According to HSE, CoPO4·H2O (space group C2/c) has a computed E_gap of 2.8 eV. According to r²SCAN+U+rVV10, potassium lithium titanium chloride (KLi2TiCl6) (space group P-1) has a mean local plus induced spin moment per Ti atom of 1 μ_B. According to r²SCAN+rVV10, cesium copper scandium telluride (CsCuScTe3) (space group P2_1/m) has a N_3d(EF) of Cu in states/(eV·Cu atom) of 0.37, a N_3d(EF) of Sc in states/(eV·Sc atom) of 0.18, a N_5s(EF) of Te in states/(eV·Te atom) of 0.006 and a N_5p(EF) of Te in states/(eV·Te atom) of 0.49. According to r²SCAN, Y4MgAg3 (space group Pmmm) has a CIE L* of 74, an a* coordinate in CIELAB color space of 1, a b* coordinate in CIELAB colour space of 7 and a CIE 1976 a,b chroma of 7. At the r²SCAN level, intermetallic Ni2Al5 (space group C2/c) shows a C46 of 14.4 GPa. At the r²SCAN+U level, potassium manganese fluoride (KMnF3) (space group Imma) shows an average Bader volume of K of 18.8 Å^3, an average Bader volume of Mn of 9.6 Å^3 and an average Bader volume of F of 15.0 Å^3. According to r²SCAN, barium palladium copper germanide (BaPdCuGe2) (space group I-4m2) has a Cu–Ge nearest-neighbor distance of 2.50 angstrom, a Pd–Ge nearest-neighbor distance of 2.50 angstrom and a Ba–Ge nearest-neighbor distance of 3.48 angstrom. According to r²SCAN+rVV10, KSbI4 (space group C2/m) has a C11 of 18.9 GPa, a C12 of 8.2 GPa, a C13 of 8.0 GPa, a C22 of 26.3 GPa, a C23 of 6.6 GPa and a C33 of 22.0 GPa. At the r²SCAN level, Sc2MgCo2 (space group P4/m) shows a ρλ product along the least favorable axis of 26.4 ×10⁻¹⁶ Ω m² and a transport spin polarization Pt of 92 %. According to r²SCAN, intermetallic Ni2ZrSn (space group Fm-3m) has a real permittivity ε′ at 633 nm of 10 and an imaginary part of the dielectric function at 633 nm of 14. At the r²SCAN level, willemite (Zn2SiO4) shows an average Bader volume of Zn of 10.6 Å^3, an average Bader volume of Si of 2.8 Å^3 and an average Bader volume of O of 15.2 Å^3. At the r²SCAN+rVV10 level, lanthanum zinc phosphide (La7ZnP2) (space group Pmc2_1) shows a computed E_gap of 0.0 eV.